monoclinic HfO2 [P21/c], Ba on Hf's site next to S on O's site, charge +4, at a 3-fold site of O, C1 symmetry, local vibrational mode: the 2nd highest of 3, mainly a stretch of O-S; r2SCAN; share of the mode's kinetic energy (on an O 1.54 Å from the defect's S): 0.59; share of the mode's kinetic energy (on the defect's S): 0.35